crystal & symmetry & system & theory & remark & result \\
\hline
otherwise clean GaAs(110) under +3.0% in-plane strain & - & reaction CH3* + H* → CH4(g) (recombinative desorption) at two bonded surface atoms (Ga-CH3 and As-H), 1.44 nm² supercell & ωB97M-V//r2SCAN+rVV10 & not checked against measurements & energy of reaction to the separated products -0.02 eV; reaction energy to the adsorbed products, before desorption -0.24 eV; desorption energy of the gaseous product 0.22 eV \\
Cu & Fm$\bar{3}$m, #225 & Al_Cu–W_Cu defect pair, 108-site supercell, pair separation 2.66 Å, lattice-site separation 2.53 Å, 4 common host neighbors & RPBE on rescaled r2SCAN geometries & the same calculation in r2SCAN missed its lab check on indium's pairs in Cu and Ag; may not be converged with the k-mesh & binding energy of the complex (positive if association is favoured) 0.098 eV \\
O vacancy in amorphous In-Ga-Sn-Zn oxide (In:Ga:Sn:Zn = 2:1:1:2) & - & - & DFT (r2SCAN) & a learned potential made the glass; probably too shallow; leaves out levels buried in the valence band; some of its traps are shallow in r2SCAN, and may ionise in a larger cell & inter-site standard deviation of the occupied defect-state Kohn-Sham eigenvalue, charge 0 0.24 eV \\
TiB$_{2}$ & P6/mmm, #191 & AlB$_{2}$ structure, sheared on the (10$\bar{1}$0) plane in the [$\bar{1}$2$\bar{1}$0] direction, all other stresses zero & DFT (r2SCAN) & - & separation of the neighboring boron atoms pulled apart most when sheared to 17.5% strain 1.880 Å; separation of the neighboring boron atoms pulled apart most when sheared to 21% strain 1.915 Å; separation of the neighboring boron atoms pulled apart most when sheared to 24.5% strain 1.956 Å; separation of the neighboring boron atoms pulled apart most when sheared to 28% strain 2.026 Å; separation of the neighboring boron atoms pulled apart most when sheared to 29.8% strain 2.095 Å; separation of the neighboring boron atoms pulled apart most when sheared to 30.6% strain 2.144 Å \\
ZrN & Fm$\bar{3}$m, #225 & compressive loading in the [111] direction, uniaxial stress state & DFT (r2SCAN) & - & lateral strain in the [1$\bar{1}$0] direction at 0.8% axial compression 0.2 %; lateral strain in the [1$\bar{1}$0] direction at 2% axial compression 0.6 %; lateral strain in the [1$\bar{1}$0] direction at 4% axial compression 1.2 %; lateral strain in the [1$\bar{1}$0] direction at 6% axial compression 1.8 %; lateral strain in the [1$\bar{1}$0] direction at 8% axial compression 2.4 %; lateral strain in the [1$\bar{1}$0] direction at 10% axial compression 3.2 % \\
baddeleyite-type HfO$_{2}$ & - & (In$_{\mathrm{Hf}}$ + Zr$_{\mathrm{Hf}}$) complex, net charge +1, spin quantum number 1, approx. C1 local symmetry & hybrid DFT (HSE06) & - & total hafnium spin population -0.05 electrons; total indium spin population 0.00 electrons; total oxygen spin population 2.07 electrons; total zirconium spin population -0.02 electrons \\
bare (0001)-oriented ruthenium surface & - & ordered monolayer of the carboxylic acid C19H38O2 (R-COOH → RCOO* + ½ H2, R = octadecyl), surface density 5.29 molecules per nm², 1 in each cell & rev-vdW-DF2 & - & number of gauche defects in the tails 0 per cell; average number of molecule–surface bonds 2 per molecule; average O(molecule)–Ru(surface) bond distance 2.10 Å \\
bare (111)-oriented platinum surface & - & Al atom (in C2H5Al; bonded to C, and to 3 Pt of the surface) of reacted AlEt3 (split into C2H5Al (on Pt) and 2 × C2H5 (on Pt)), surface coverage 0.94 nm⁻² & PBEsol ΔSCF on r2SCAN+rVV10 geometries & its lab check passed, but had no case like this; its calibration, in a metal, may not carry over; other products may be lower & Al 2p3/2 BE (vs. E$_{F}$, one-point calibration to experiment) 72.34 eV \\
sinoite (Si$_{2}$N$_{2}$O) & - & point defect O$_{\mathrm{N}}$, total magnetic moment 0 μB for q = -1 and 1 μB for q = -2, metastable configuration at q = -1 & DFT (r2SCAN) & one charge is never the lowest (negative U); such energies were too low in their lab check & vertical photoionization energy for electron emission from charge state -2 2.17 eV; vertical emission energy for radiative capture of a hole by the defect in charge state -2 3.46 eV \\
reaction Sc(MeCp)3* → Sc(cyclo[C(CH2)CHCHCHCH])(MeCp)2* + H* on Al/Sc-terminated Al3Sc(111) precovered with 2.5 CH3CH(CH2)CH3 per nm² & - & supercell area of 2.03 nm² & harmonic transition-state theory on r2SCAN+rVV10//rev-vdW-DF2 & the same calculation in rev-vdW-DF2 missed its lab check on clean surfaces' barriers; the surface itself rearranges; the layer rearranges into a higher form than its reference, and a lower one may exist; may be too fast, as any rise to the separated fragments isn't counted & log10 k$_{fwd}$ (s⁻¹) at 200 °C -0.7; log10 k$_{fwd}$ (s⁻¹) at 300 °C 1.7; log10 k$_{fwd}$ (s⁻¹) at 400 °C 3.3 \\
β-Si3N4(0001) with 6.0 NH2 and 6.0 NH per nm² & - & band of the rock of NH2 bonded to Si (the higher in wavenumber of 2 such; 2 modes per cell) at the reacting site after the step Ru(chd)(CO)3 → Ru(chd)(CO)2* + CO (chd = 1,3-cyclohexadiene), 1.5 nm² cell & r2SCAN+rVV10 & the product may have lower forms; less sure, as it couples to atoms that were held & share of the assigned vibration in the band 62 % \\
the reaction IrCp(CO)2* + O* → Ir(cyclo[CCHCHCHCH])(CO)2* + OH* on Ir(100) & - & - & harmonic transition-state theory on RPBE//rev-vdW-DF2 & an adsorbate's ring lies on the surface, and has nearly left its metal & log10 of the forward rate coefficient in s⁻¹ per surface site at 200 °C, for unit coverages of the reactants -2.2; log10 of the forward rate coefficient in s⁻¹ per surface site at 300 °C, for unit coverages of the reactants 0.5; log10 of the forward rate coefficient in s⁻¹ per surface site at 400 °C, for unit coverages of the reactants 2.4; log10(k$_{rev}$/s⁻¹) at 300 °C, per site at unit coverages -5.6 \\